Simulation summary

orthorhombic magnesium silicon nitride, neutral magnesium monovacancy (V_Mg), 32-atom cell, chemical potentials of the pure elements; DFT-PBE; formation energy: 5.99 eV
TaNbP2 (Cm), neutral phosphorus monovacancy (V_P) (site 2 of 6), 36-atom cell, chemical potentials of the pure elements; DFT-PBEsol; formation energy: 4.53 eV